vdW-DF3-opt1 predicts that an indium bismuthide(101) slab (P4/nmm) (6.9-Å-thick slab) has a vacuum work function of 4.17 eV. HSE06 hybrid DFT predicts that SnSi6Ge7 (Cm) has a calculated largest gap near E_F of 0.838 eV and a calculated HOMO-LUMO gap of 0.838 eV. GAM predicts that a Ga2Ti2O7(010) slab (P2_1/c) (4.9-Å-thick slab) has an ionization potential of 6.95 eV. r2SCAN meta-GGA predicts that Ba2Pd4AuGe3 (P-4m2) has an a-axis length of 4.574 angstrom and a unit-cell edge length c of 10.25 angstrom. In the lab, Al0.2Ga0.8As (alloy, F-43m) shows a band gap of 1.7 eV (film, host layers of quantum well solar cell). HSE06@PBE gives Ga4AlAs5 (Cm) a calculated VBM–CBM gap of 1.49 eV. HSE06+D3 predicts that a two-dimensional (2D) nanosheet of Ca2PbI6 (P-31m) (2L) has a calculated minimum direct band gap of 4.236 eV and a harmonic average of the effective mass of holes over crystal directions of 3.155 m₀. DFT-LDA predicts that a TiNi2Al5(100) slab (I4/mmm) (3.9-Å-thick slab) has a D(E) averaged from about 0.2 eV below to about 0.2 eV above E_F of 0.836 states/eV per atom. SevenNet-l3i5 (machine-learned potential) predicts that Pb3CdSeTe3 (Cm) has a lowest zone-centre optic mode frequency (negative when imaginary) of 28.50 cm-1. r2SCAN meta-GGA gives Zn4HfSnO8 (P2/m) an a-axis length of 5.204 angstrom, a cell length b of 3.253 angstrom and a unit-cell edge length c of 9.615 angstrom. r2SCAN meta-GGA gives Ba2Zn2O2SeTe (P3m1) an E_f of -1.90 eV per atom. DFT (PBEsol) predicts that an Ag2PbMnCl6(10-10) slab (R-3) (7.7-Å-thick slab) has a conduction band minimum below the vacuum level of 4.11 eV. PBEsol+D3(BJ) predicts that a SrSnS2(010) slab (P2_1/m) (6.2-Å-thick slab) (remark: doubtful: it includes the strain energy of another functional's geometry) has an E_surf of 1.08 J m⁻². r2SCAN meta-GGA predicts that NbV2 (Fd-3m) has a D(E) averaged from about 0.4 eV below to about 0.4 eV above E_F of 1.292 states/eV per atom. BLYP gives a SnZn2Sb2(100) slab (I4cm) (16.6-Å-thick slab) a D(E) averaged from about 0.2 eV below to about 0.2 eV above E_F of 0.266 states/eV per atom. r2SCAN+rVV10 predicts that AsS2 (P2_1) has an E_f of -0.20 eV per atom. HSEsol predicts that a Mn2Fe3Pt2Ni3(110) slab (P4mm) (7.3-Å-thick slab) (remark: not the ground state) has a D(E) averaged from about 0.2 eV below to about 0.2 eV above E_F of 0.240 states/eV per atom, a spin polarisation near the Fermi level of 1.65 % and a max. atomic spin moment m_s of 4.583 Bohr magnetons. DFT (PBEsol) gives the point defect Na_{In} in wolframite-type indium niobate (1-in-4 replacement) a total magnetic moment per cell of 2 Bohr magnetons and a max. atomic spin moment m_s of 0.225 Bohr magnetons. r2SCAN+SOC gives the point defect Sb_{Bi} in BaPd4Bi2 (P4_2/mnm) (1-in-8 replacement) (remark: doubtful: it includes the strain energy of another functional's geometry) a substitution energy of -0.71 eV. r2SCAN meta-GGA gives the point defect Cu_{Pt}⁰ in PtCu5 (Cm) (36-atom supercell) a mean outward relaxation of the nearest neighbours around the defect of -0.034 angstrom and a greatest distance moved by any host atom of 0.050 angstrom. r2SCAN meta-GGA predicts that barium zirconate (R-3) (remark: doubtful) has a harmonic average of the effective mass of holes over crystal directions of 2.997 m₀. HSE06 hybrid DFT predicts that the point defect Au_{i}⁰ in Sr2PtAuN (P4/mmm) (30-atom supercell, referenced to the pure elements) (remark: doubtful: it includes the strain energy of another functional's geometry) has an energy of formation of 1.39 eV. HSE06 hybrid DFT predicts that Ca2Nb2SnGe (Cmcm) (remark: doubtful: it includes the strain energy of another functional's geometry) has an energy relative to the composition-weighted average of CaNbGe and CaNbSn in their I4/mmm forms of 18.26 meV per atom. r2SCAN+SOC gives the (11-20) surface of ZnInAsSe (R3m) (8.3 Å film) a conduction band minimum below the vacuum level of 3.90 eV. HSE06 hybrid DFT predicts that the (11-20) surface of LiSn3BiTe5 (R3m) (6.6 Å film) has a conduction band minimum below the vacuum level of 4.18 eV. OFR2 predicts that the point defect S_{Bi}⁰ in ScBi2S4Br (C2/m) (48-atom supercell) has a total magnetic moment per cell of 1.005 Bohr magnetons and a max. atomic spin moment m_s of 0.203 Bohr magnetons. r2SCAN+D3(BJ) predicts that the point defect Vac_{As}⁰ in HfRhAs (Pnma) (24-atom supercell, referenced to the pure elements) has an energy of formation of 3.42 eV. DFT-LDA gives L12 TiAl3 (Pm-3m) a D(E) averaged from about 0.2 eV below to about 0.2 eV above E_F of 0.592 states/eV per atom and a Fermi velocity averaged over the Fermi surface of 5.202 10⁵ m/s. HSE12s gives an YCoGa(10-10) slab (P-62m) (11.9-Å-thick slab) (remark: doubtful: it includes the strain energy of another functional's geometry) an E_surf of 1.49 J m⁻². TM gives an Ag2CdSiS3Te(010) slab (Cm) (15.7-Å-thick slab) a conduction band minimum below the vacuum level of 4.31 eV. r2SCAN meta-GGA predicts that a Ni3Si4(010) slab (C2/m) (5.4-Å-thick slab) has a D(E) averaged from about 0.2 eV below to about 0.2 eV above E_F of 0.362 states/eV per atom. r2SCAN meta-GGA predicts that Ge substituting for Ga in CrCo2Ga (Fm-3m) (1 in 8) (remark: doubtful: the average over energy may be far from the value at the Fermi level itself, and can even change the other way) has a D(E) averaged from about 0.4 eV below to about 0.4 eV above E_F of 0.736 states/eV per atom. B3LYP gives the point defect Bi_{Pu} in Rb2PuCl6 (P-3m1) (16.7% Bi substitution) a calculated HOMO-LUMO gap of 0.743 eV, a total magnetic moment per cell of 19 Bohr magnetons and a max. atomic spin moment m_s of 4.222 Bohr magnetons.